Task: estimate the RPBE result for Pd diffusion along the (11-22)[1-100] symmetric tilt grain boundary in hcp Ru (remark: the same calculation in r2SCAN missed its lab check).
Answer: migration barrier of the Pd_Ru–V_Ru complex in the [1-100] direction 2.02 eV and migration barrier of the Pd_Ru–V_Ru complex in the [11-2-3] direction 1.30 eV

Task: estimate the PBEsol result for an isolated Cu adatom on Al(111) with 0.25 ML of Cu substituted into the surface layer (remark: not checked against measurements; the adatom is partly embedded, or the surface buckles under it; the added element's arrangement is assumed).
Answer: activation energy for adatom hopping along the easiest direction 0.931 eV and activation energy for adatom exchange with a surface atom 0.314 eV

Q: What does LAK on r2SCAN geometries give for an In atom (bonded to 7 O at 2.20 to 2.52 Å) in amorphous In-Ga-Zn oxide (In:Ga:Zn = 5:1:6) (defect-free, quenched sample 7) (remark: such values missed their lab check, which had only other elements; a learned potential made the glass)?
A: The ¹¹⁵In quadrupolar coupling constant C_Q is 136 MHz.

Q: What does PBEsol give for perovskite PbTiO3 with 1 Ti replaced by Zr in a supercell of 8 formula units (P4mm, stress-free, axes a_pc ≤ b_pc ≤ c_pc) (remark: not checked against measurements; functionals give different forms of the perovskite cell)?
A: The cell length a is 3.900 Å, the lattice constant b is 3.900 Å, the c is 4.224 Å, the V_f.u. is 64.25 Å3 and the average M–X–M angle between connected octahedra is 166.1 deg.

Q: What does PBEsol ΔSCF on r2SCAN+rVV10 geometries give for a C atom (bonded to 3 H and C; C-C 1.48 Å) of intact adsorbed acetylacetone (enol) on AlN(0001) with 0.75 F per top-layer Al atom (coverage = 1.00/nm2) (remark: its lab check passed, but had no case like this; the slab has an unscreened polarization field; the slab's own field lowers the top's lines by roughly 0.55 eV against the substrate's; a bond of the surface opens)?
A: The C 1s BE (vs. E_vac of the adsorbate-free surface, one-point calibration to experiment) is 291.25 eV.

Task: estimate the HSE06 result for Mn_Al in corundum (Al2O3) (charge +1, spin 3/2, about C3 symmetry, nucleus: Al with 6 O at 1.85 to 1.96 Å, 3.28 Å from the atom with the most spin, mean of 3 alike) (remark: the isotropic part lacks core polarization).
Answer: ²⁷Al principal hyperfine constant A_ii (smallest in magnitude) 1.36 MHz, intermediate-magnitude principal value of the ²⁷Al hyperfine tensor 1.43 MHz and largest-magnitude principal component of A(²⁷Al) 3.54 MHz

Q: What does rev-vdW-DF2 give for an ordered monolayer of the alkene C13H27N (Si-H* + R-CH=CH2 → Si-CH2CH2R*, R = 11-aminoundecyl) on H–Si(111) (one H on each surface Si) (3.13 molecules/nm², 2 per cell) (remark: not checked against measurements)?
A: The grafting energy per molecule from the vapour onto the ungrafted surface (favourable when negative) is -2.30 eV and the area-normalized reaction energy with respect to the uncoated substrate and the vapor (negative values favorable) is -7.2 eV/nm².

Q: What does r2SCAN give for Cl on O's site next to Zn on Ga's site in beta-Ga2O3 in C2/m (charge 0, on the O site with 3 Ga at 1.84 to 1.94 Å and the Ga site with 4 O at 1.84 to 1.87 Å, atom: Cl with 2 Ga at 2.34 to 2.35 Å, 1 Zn at 2.35 Å and 5 O at 2.87 to 2.90 Å, part of the defect)?
A: The ground-state Bader charge of Cl is -0.64 e.